Calculated properties

compound & system & theory & remark & result \\
\hline
amorphous oxide with a metal composition of In:Ga:Zn = 1:3:6 & O atom (bonded to 2 In and 2 Zn; 3.87 Å from the defect) at an O vacancy (charge +2; the missing O was bonded to 3 In and 1 Zn; nearest metals Zn at 2.4 Å, In at 2.4 Å, In at 2.5 Å, In at 2.7 Å and In at 2.9 Å) & LAK on r2SCAN geometries & such values missed their lab check; a learned potential made the glass; includes a lasting rearrangement of the glass & electric quadrupole coupling constant C_Q of the O-17 nucleus -2.90 MHz \\
fluorinated bixbyite In2O3(111), with 10.1 F per nm² & etch step *InF3 + HF(g) → *InF3-F + H (on 1 O) (HF splitting its H-F bond), at a site with one In that starts bonded to O at 2.09, O at 2.17, O at 2.29, F at 2.11, F at 2.16 and F at 2.24 Å, 1.78 nm² cell & r2SCAN+rVV10 & the surface has many forms, and lower ones may exist; charges from the smooth valence density & net Bader charge on the atoms originating from the gas at the transition state -0.02 e \\
amorphous oxide with a metal composition of In:Ga:Zn = 3:1:1 & O atom (bonded to 1 In, 1 Ga and 1 Zn; 3.37 Å from the defect) at interstitial H (charge -1; as a hydroxyl; nearest metals Zn at 2.3 Å, In at 2.4 Å, In at 2.5 Å, In at 3.0 Å and In at 3.2 Å) & DFT-r2SCAN & not checked against measurements; a learned potential made the glass; it may ionize in a larger cell; metals trap two of the electrons, and in HSE06 such forms are almost never as stable as charge +1; without the cell's charged background, about 0.2 eV higher per unit of positive charge; with the core hole its sign may differ & initial-state O 1s binding energy relative to the average for oxygen in the defect-free film -0.27 eV; O 1s binding energy shift without final-state effects, relative to the same atom in the absence of the defect -0.10 eV \\
bimolecular metathesis of gaseous SiH(CH$_{3}$)$_{2}$(N(CH$_{3}$)$_{2}$) and Al(CH$_{3}$)$_{3}$ to gaseous Si(CH$_{3}$)$_{3}$(N(CH$_{3}$)$_{2}$) and AlH(CH$_{3}$)$_{2}$ & - & ωB97X-D3(BJ) & - & ΔS of reaction at 1 bar and 298 K -6.4 J/(mol K); vibrational zero-point term in Δ$_{r}$H -0.9 kJ/mol \\